Calculated properties

Compound & Case & Theory & Remark & Theoretical mean energy of the Sn p level in the gap (above the valence band edge) [eV] & Theoretical bottom of the Sn p level in the gap (above the valence band edge) [eV] & Theoretical top of the Sn p level in the gap (above the valence band edge) [eV] & Occupancy of the Sn p level in the band gap [%] & Share on Sn of the Sn p level in the gap [%] \\
\hline
3C-SiC (F-43m) with Sn on 0.926% of the C sites (4.5×10²⁰ cm⁻³) & periodic array of neutral dopants, at the undoped r2SCAN lattice, no spin-orbit coupling & TASK on r²SCAN geometries & not checked against measurements & 0.83 & 0.77 & 0.89 & 100 & 32 \\
4H-SiC (P63mc) with Sn on 2.08% of the C sites (1.0×10²¹ cm⁻³) & periodic array of neutral dopants, site beside 4 Si (hexagonal), at the undoped r2SCAN lattice, site symmetry 3m, no spin-orbit coupling & r2SCAN & not checked against measurements; another form is close in energy, and other methods may prefer it; the valence band edge is ill-defined & 0.62 & 0.46 & 0.78 & 100 & 32 \\